DFT results

Cl-adsorbed Pd(110) (θ = 9.3 Cl/nm², initially adsorbate-free surface), surface unit cell of 0.86 nm² | r²SCAN+rVV10 (remark: a rebuilt layer, which a real surface needn't reach; from a provisional projection; its electronic state is in doubt; r2SCAN+rVV10's magnetism here may be an artefact) | avg. ICOHP (Pd–Pd back bonds, intact), before modification, surface Pd binding 1 added Cl -0.90 eV | mean ICOHP per intact Pd–Pd back bond in the modified surface, surface Pd carrying 1 added Cl -0.87 eV